Formula  Space group  Theory  Result
Mg8Pd2Ag  Cm, no. 8  r2SCAN meta-GGA  Pd-4d N(E_F) per eV per Pd atom 0.10; Ag-4d N(E_F) per eV per Ag atom 0.023
ordered LaAg2Ga0.5Al1.5  P-4m2, no. 115  r2SCAN meta-GGA  La-5d N(E_F) per eV per La atom 1.25; La-4f N(E_F) per eV per La atom 0.092; Ag-4d N(E_F) per eV per Ag atom 0.093; Ga-4s N(E_F) per eV per Ga atom 0.042; Ga-4p N(E_F) per eV per Ga atom 0.43; Al-3p N(E_F) per eV per Al atom 0.69
Ni2MnAl  Fm-3m, no. 225  r2SCAN meta-GGA  Ni-3d N(E_F) per eV per Ni atom 1.03; Mn-3d N(E_F) per eV per Mn atom 0.29; Al-3p N(E_F) per eV per Al atom 0.40
Au2SnTe3  C2/m, no. 12  r²SCAN+rVV10  Au-5d N(E_F) per eV per Au atom 0.22; Sn-5s N(E_F) per eV per Sn atom 0.17; Sn-5p N(E_F) per eV per Sn atom 0.15; Te-5s N(E_F) per eV per Te atom 0.017; Te-5p N(E_F) per eV per Te atom 0.56
Ti3Ga7  C2/m, no. 12  r2SCAN meta-GGA  Ti-3d N(E_F) per eV per Ti atom 0.98; Ga-4s N(E_F) per eV per Ga atom 0.041; Ga-4p N(E_F) per eV per Ga atom 0.14
Cs2UTe3O12  R-3m, no. 166  r2SCAN meta-GGA  U-6d N(E_F) per eV per U atom 0.038; U-5f N(E_F) per eV per U atom 0.32; Te-5s N(E_F) per eV per Te atom 0.15; Te-5p N(E_F) per eV per Te atom 0.015; O-2p N(E_F) per eV per O atom 0.045
SrAuIn6  P4/mmm, no. 123  r2SCAN meta-GGA  Sr-4d N(E_F) per eV per Sr atom 0.26; Au-5d N(E_F) per eV per Au atom 0.062; In-5s N(E_F) per eV per In atom 0.083; In-5p N(E_F) per eV per In atom 0.26
In3Sb  Pmmm  r²SCAN+rVV10  In-5s N(E_F) per eV per In atom 0.11; In-5p N(E_F) per eV per In atom 0.25; Sb-5s N(E_F) per eV per Sb atom 0.049; Sb-5p N(E_F) per eV per Sb atom 0.38